compound	symmetry	method	result
CHf₂S	R3m	PBEsol	polycrystalline shear modulus in the Voigt-Reuss-Hill approximation 137.8 GPa; isotropic Young's modulus in the Voigt–Reuss–Hill (VRH) scheme 332.9 GPa; elastic constant C11 352.1 GPa; elastic constant C12 88.43 GPa; elastic constant C13 118.0 GPa; elastic constant C33 360.7 GPa
Si₆WZr₂	C222	SevenNet-0 (machine-learned potential)	polycrystalline shear modulus in the Voigt-Reuss-Hill approximation 49.95 GPa; isotropic Young's modulus in the Voigt–Reuss–Hill (VRH) scheme 136.1 GPa; Voigt-Reuss-Hill Poisson ratio ν_VRH 0.362; longitudinal acoustic velocity (polycrystalline average) 6.001 km/s; v_t (polycrystal) 2.789 km/s; elastic Debye temperature θ_D 376.1 K
CaINSr	P6₃mc	PBEsol	polycrystalline shear modulus in the Voigt-Reuss-Hill approximation 30.94 GPa; isotropic Young's modulus in the Voigt–Reuss–Hill (VRH) scheme 77.22 GPa; elastic constant C11 99.20 GPa; elastic constant C12 35.32 GPa; elastic constant C13 24.75 GPa
Hf₃O₈Sn	P4̄3m	PET-OMAD-S (machine-learned potential)	polycrystalline shear modulus in the Voigt-Reuss-Hill approximation 27.99 GPa; isotropic Young's modulus in the Voigt–Reuss–Hill (VRH) scheme 80.57 GPa; elastic constant C11 264.7 GPa; elastic constant C12 199.7 GPa; elastic constant C44 25.32 GPa; Voigt-Reuss-Hill Poisson ratio ν_VRH 0.439
AgF₄H₂K	I422	vdW-DF2	polycrystalline shear modulus in the Voigt-Reuss-Hill approximation 11.63 GPa; isotropic Young's modulus in the Voigt–Reuss–Hill (VRH) scheme 32.08 GPa; elastic constant C11 57.37 GPa; elastic constant C12 46.60 GPa; elastic constant C13 30.39 GPa
MgPt6Pd	Fm-3m	PBEsol	polycrystalline shear modulus in the Voigt-Reuss-Hill approximation 79.51 GPa; isotropic Young's modulus in the Voigt–Reuss–Hill (VRH) scheme 215.0 GPa; elastic constant C11 315.3 GPa; elastic constant C12 205.6 GPa; elastic constant C44 102.0 GPa; Voigt-Reuss-Hill Poisson ratio ν_VRH 0.352
Cd₄HgSe₅	R3m	MACE-MPA-0+D3(BJ) (machine-learned potential)	polycrystalline shear modulus in the Voigt-Reuss-Hill approximation 10.79 GPa; isotropic Young's modulus in the Voigt–Reuss–Hill (VRH) scheme 29.91 GPa; elastic constant C11 62.97 GPa; elastic constant C12 35.93 GPa; elastic constant C13 31.77 GPa; elastic constant C33 66.86 GPa
AuKNa₂Se₂	Pnnm	N12	polycrystalline shear modulus in the Voigt-Reuss-Hill approximation 9.48 GPa; isotropic Young's modulus in the Voigt–Reuss–Hill (VRH) scheme 24.54 GPa; Voigt-Reuss-Hill Poisson ratio ν_VRH 0.294; longitudinal acoustic velocity (polycrystalline average) 2.686 km/s; v_t (polycrystal) 1.450 km/s
AuBNb	P6̄2m	MACE-MPA-0 (machine-learned potential)	polycrystalline shear modulus in the Voigt-Reuss-Hill approximation 72.39 GPa; isotropic Young's modulus in the Voigt–Reuss–Hill (VRH) scheme 197.6 GPa; elastic constant C11 306.2 GPa; elastic constant C12 206.9 GPa; elastic constant C13 207.2 GPa; elastic constant C33 336.6 GPa
SrAu4ZnIn	I-4m2	SevenNet-l3i5 (machine-learned potential)	polycrystalline shear modulus in the Voigt-Reuss-Hill approximation 11.97 GPa; isotropic Young's modulus in the Voigt–Reuss–Hill (VRH) scheme 34.18 GPa; elastic constant C11 93.99 GPa; elastic constant C12 74.96 GPa; elastic constant C13 62.37 GPa; elastic constant C33 124.0 GPa
B₂Ta₃	P4/mbm	PET-OMAD-S (machine-learned potential)	polycrystalline shear modulus in the Voigt-Reuss-Hill approximation 164.4 GPa; isotropic Young's modulus in the Voigt–Reuss–Hill (VRH) scheme 403.7 GPa; elastic constant C11 472.9 GPa; elastic constant C12 124.7 GPa; elastic constant C13 153.6 GPa; elastic constant C33 418.1 GPa
As₃B₃GaSb	P3m1	LDA	polycrystalline shear modulus in the Voigt-Reuss-Hill approximation 75.08 GPa; isotropic Young's modulus in the Voigt–Reuss–Hill (VRH) scheme 183.8 GPa; elastic constant C11 206.3 GPa; elastic constant C12 70.19 GPa; elastic constant C13 39.90 GPa; elastic constant C33 288.7 GPa
In3Sn2GeSb3	R3	SevenNet-l3i5 (machine-learned potential)	polycrystalline shear modulus in the Voigt-Reuss-Hill approximation 10.90 GPa; isotropic Young's modulus in the Voigt–Reuss–Hill (VRH) scheme 29.16 GPa; largest normal-mode wavenumber at the simulation cell's Brillouin-zone center 122.3 cm-1; formation energy referenced to the P3m1 phases of InSnSb and InGeSb 5.649 meV per atom; Voigt-Reuss-Hill Poisson ratio ν_VRH 0.337; longitudinal acoustic velocity (polycrystalline average) 2.647 km/s
Ni₂P₂Sr	I4/mmm	SevenNet-0 (machine-learned potential)	polycrystalline shear modulus in the Voigt-Reuss-Hill approximation 25.53 GPa; isotropic Young's modulus in the Voigt–Reuss–Hill (VRH) scheme 68.08 GPa; elastic constant C11 134.2 GPa; elastic constant C12 41.68 GPa; elastic constant C13 57.06 GPa; elastic constant C33 66.55 GPa
Al₃Nb₂TaTi₃W₃	Imm2	SevenNet-0 (machine-learned potential)	polycrystalline shear modulus in the Voigt-Reuss-Hill approximation 15.62 GPa; isotropic Young's modulus in the Voigt–Reuss–Hill (VRH) scheme 45.32 GPa; largest normal-mode wavenumber at the simulation cell's Brillouin-zone center 266.6 cm-1; formation energy referenced to the F4̄3m phases of TiNbWAl and TiTaWAl -1.880 meV per atom; Voigt-Reuss-Hill Poisson ratio ν_VRH 0.451; longitudinal acoustic velocity (polycrystalline average) 4.281 km/s
RbSrCaO6I	R3	SevenNet-l3i5 (machine-learned potential)	polycrystalline shear modulus in the Voigt-Reuss-Hill approximation 29.79 GPa; isotropic Young's modulus in the Voigt–Reuss–Hill (VRH) scheme 75.83 GPa; largest normal-mode wavenumber at the simulation cell's Brillouin-zone center 676.6 cm-1; formation energy referenced to the R3̄ phases of RbSr₂O₆I and RbCa₂O₆I 9.720 meV per atom; Voigt-Reuss-Hill Poisson ratio ν_VRH 0.273; longitudinal acoustic velocity (polycrystalline average) 4.697 km/s
AlCFe₂La₂Si	Cm	PET-OMat-S (machine-learned potential)	polycrystalline shear modulus in the Voigt-Reuss-Hill approximation 42.82 GPa; isotropic Young's modulus in the Voigt–Reuss–Hill (VRH) scheme 108.6 GPa; largest normal-mode wavenumber at the simulation cell's Brillouin-zone center 809.4 cm-1; formation energy referenced to the C2/m phases of La₂Fe₂Al₂C and La₂Fe₂Si₂C -2.900 meV per atom; Voigt-Reuss-Hill Poisson ratio ν_VRH 0.268; longitudinal acoustic velocity (polycrystalline average) 4.787 km/s
Pt₆SnZr	Fm3̄m	PET-OMAD-S (machine-learned potential)	polycrystalline shear modulus in the Voigt-Reuss-Hill approximation 83.13 GPa; isotropic Young's modulus in the Voigt–Reuss–Hill (VRH) scheme 221.0 GPa; largest normal-mode wavenumber at the simulation cell's Brillouin-zone center 179.4 cm-1; formation energy referenced to the Pm3̄m phases of ZrPt₃ and SnPt₃ 20.93 meV per atom; Voigt-Reuss-Hill Poisson ratio ν_VRH 0.329; longitudinal acoustic velocity (polycrystalline average) 4.266 km/s
NbRu₇	Cmm2	PET-OMat-S (machine-learned potential)	polycrystalline shear modulus in the Voigt-Reuss-Hill approximation 134.8 GPa; isotropic Young's modulus in the Voigt–Reuss–Hill (VRH) scheme 345.1 GPa; Voigt-Reuss-Hill Poisson ratio ν_VRH 0.280; longitudinal acoustic velocity (polycrystalline average) 6.164 km/s; v_t (polycrystal) 3.406 km/s; elastic Debye temperature θ_D 465.5 K
TiOsCoGa	F-43m	SevenNet-0 (machine-learned potential)	polycrystalline shear modulus in the Voigt-Reuss-Hill approximation 42.93 GPa; isotropic Young's modulus in the Voigt–Reuss–Hill (VRH) scheme 120.4 GPa; elastic constant C11 232.4 GPa; elastic constant C12 190.5 GPa; elastic constant C44 69.08 GPa; Voigt-Reuss-Hill Poisson ratio ν_VRH 0.402
AsNb₂P	R3m	MACE-MPA-0 (machine-learned potential)	polycrystalline shear modulus in the Voigt-Reuss-Hill approximation 86.43 GPa; isotropic Young's modulus in the Voigt–Reuss–Hill (VRH) scheme 220.5 GPa; elastic constant C11 251.6 GPa; elastic constant C12 78.73 GPa; elastic constant C13 140.6 GPa; elastic constant C33 271.1 GPa
Cu₂Se₃SnTeZn	Cm	PET-MAD-S 1.6 (machine-learned potential)	polycrystalline shear modulus in the Voigt-Reuss-Hill approximation 23.84 GPa; isotropic Young's modulus in the Voigt–Reuss–Hill (VRH) scheme 62.81 GPa; Voigt-Reuss-Hill Poisson ratio ν_VRH 0.317; longitudinal acoustic velocity (polycrystalline average) 3.943 km/s; v_t (polycrystal) 2.041 km/s; elastic Debye temperature θ_D 234.2 K
Ba₂PbSe₃SrTe	Pm	PBEsol	polycrystalline shear modulus in the Voigt-Reuss-Hill approximation 22.53 GPa; isotropic Young's modulus in the Voigt–Reuss–Hill (VRH) scheme 57.23 GPa; Voigt-Reuss-Hill Poisson ratio ν_VRH 0.270; longitudinal acoustic velocity (polycrystalline average) 3.520 km/s; v_t (polycrystal) 1.975 km/s
CdMg₂Te₄Zn	P4̄2m	SevenNet-0 (machine-learned potential)	polycrystalline shear modulus in the Voigt-Reuss-Hill approximation 11.08 GPa; isotropic Young's modulus in the Voigt–Reuss–Hill (VRH) scheme 30.14 GPa; elastic constant C11 45.96 GPa; elastic constant C12 32.13 GPa; elastic constant C13 30.85 GPa; elastic constant C33 45.00 GPa
AuCu₂Mg	P4/mmm	PET-OMAD-S (machine-learned potential)	polycrystalline shear modulus in the Voigt-Reuss-Hill approximation 48.37 GPa; isotropic Young's modulus in the Voigt–Reuss–Hill (VRH) scheme 127.8 GPa; elastic constant C11 161.8 GPa; elastic constant C12 101.1 GPa; elastic constant C13 98.05 GPa; elastic constant C33 152.2 GPa
FeNi₄Rh	Amm2	MACE-MPA-0 (machine-learned potential)	polycrystalline shear modulus in the Voigt-Reuss-Hill approximation 84.51 GPa; isotropic Young's modulus in the Voigt–Reuss–Hill (VRH) scheme 222.1 GPa; Voigt-Reuss-Hill Poisson ratio ν_VRH 0.314; longitudinal acoustic velocity (polycrystalline average) 5.796 km/s; v_t (polycrystal) 3.019 km/s; elastic Debye temperature θ_D 442.4 K
MgRhSc	I4mm	PET-OMat-S (machine-learned potential)	polycrystalline shear modulus in the Voigt-Reuss-Hill approximation 38.91 GPa; isotropic Young's modulus in the Voigt–Reuss–Hill (VRH) scheme 99.15 GPa; elastic constant C11 141.3 GPa; elastic constant C12 59.62 GPa; elastic constant C13 56.81 GPa; elastic constant C33 72.31 GPa
O₄Ra₃Sr₃Te₂	P1̄	PET-MAD-S 1.6 (machine-learned potential)	polycrystalline shear modulus in the Voigt-Reuss-Hill approximation 11.97 GPa; isotropic Young's modulus in the Voigt–Reuss–Hill (VRH) scheme 31.59 GPa; Voigt-Reuss-Hill Poisson ratio ν_VRH 0.319; longitudinal acoustic velocity (polycrystalline average) 2.833 km/s; v_t (polycrystal) 1.460 km/s; elastic Debye temperature θ_D 154.9 K
Al₄HfTa₂	I4/mmm	HSE06	polycrystalline shear modulus in the Voigt-Reuss-Hill approximation 100.1 GPa; isotropic Young's modulus in the Voigt–Reuss–Hill (VRH) scheme 244.8 GPa; elastic constant C11 253.5 GPa; elastic constant C12 110.6 GPa; elastic constant C13 74.31 GPa; elastic constant C33 300.3 GPa
Ga₂In₂Se₃Te	Cm	SevenNet-0+D3(BJ) (machine-learned potential)	polycrystalline shear modulus in the Voigt-Reuss-Hill approximation 11.49 GPa; isotropic Young's modulus in the Voigt–Reuss–Hill (VRH) scheme 30.19 GPa; Voigt-Reuss-Hill Poisson ratio ν_VRH 0.314
CdHgMg₂Se₅Zn	Cm	SevenNet-l3i5 (machine-learned potential)	polycrystalline shear modulus in the Voigt-Reuss-Hill approximation 16.41 GPa; isotropic Young's modulus in the Voigt–Reuss–Hill (VRH) scheme 43.95 GPa; Voigt-Reuss-Hill Poisson ratio ν_VRH 0.339; longitudinal acoustic velocity (polycrystalline average) 3.694 km/s; v_t (polycrystal) 1.823 km/s; elastic Debye temperature θ_D 201.5 K
CuLiS	P6̄m2	LDA	polycrystalline shear modulus in the Voigt-Reuss-Hill approximation 11.27 GPa; isotropic Young's modulus in the Voigt–Reuss–Hill (VRH) scheme 32.02 GPa; elastic constant C11 164.2 GPa; elastic constant C12 136.8 GPa; elastic constant C13 9.05 GPa; elastic constant C33 74.88 GPa